Formula & Theory & Remark & Result \\
\hline
substitutional Nb on the W site with an adjacent H adatom in freestanding single-layer 2H-WS$_2$ & r2SCAN+rVV10 & the same atoms are lower as another defect; not checked against measurements & formation energy when neutral (from bcc Nb, H2 gas and bcc W) -0.38 eV \\
N on S's site beside N on S's site in the same plane in free-standing monolayer 2H-MoS2 & r2SCAN+rVV10 & a lower bound, as the guest's own compounds aren't counted; not checked against measurements & formation energy of the neutral defect under Mo-rich conditions, with μ_N referenced to N$_2$ gas 0.81 eV; formation energy of the neutral defect under S-rich conditions, with μ_N referenced to N$_2$ gas 3.58 eV \\
Se_S in free-standing monolayer 1T-PtS$_2$ & rev-vdW-DF2 & not checked against measurements & formation enthalpy of the neutral defect relative to solid Se and α-S 0.10 eV \\
Mo-substitutional Os in freestanding ML 2H-MoTe$_2$ & r2SCAN+rVV10 & a lower bound, as the guest's own compounds aren't counted; not checked against measurements & E^f[D^0] at the Mo-rich limit, with hcp Os as the Os reservoir 1.93 eV; E^f[D^0] at the Te-rich limit, with hcp Os as the Os reservoir 1.26 eV \\